At the r2SCAN level, Zr5Cu3 (P4/mmm) shows a ΔE_f of -0.12 eV per atom.